Simulation summary

| Crystal | Symmetry | Functional | Magnetization M [μB per atom] |
|---|---|---|---|
| In3NpCl6 | P2_1/c | r2SCAN+U | 0.4 |
| K2Ni(SeO4)2·6H2O | P21/c | r2SCAN+U | 0.1 |
| MnFePd4Ga2 | P4/mmm | r²SCAN | 1.0 |
| CoPd2Au | P4/mmm | r²SCAN | 0.7 |
| Li3Cd2RhO6 | C2/m | r²SCAN | 0.0 |
| NbCrSi | P-62m | r²SCAN | 0.7 |
| BaCuVS3 | Cmcm | r²SCAN | 0.3 |
| NiRuRh2 | P4/mmm | r²SCAN | 0.3 |
| Ce2Pt2Pb | P4/mbm | r²SCAN | 0.0 |
| Hg2CrTa2S6 | C2/m | r2SCAN+rVV10 | 0.2 |
| VMnRu2 | P4/mmm | r²SCAN | 0.0 |
| NiPd6Zn | P4/mmm | r²SCAN | 0.3 |
| La3Ge2 | P4/mbm | r²SCAN | 0.2 |
| MgIrAsO6 | P-31c | r²SCAN | 0.0 |
| FeCoAs6 | C2/m | r²SCAN | 0.0 |
| Cu2InF8 | C2/m | r²SCAN | 0.0 |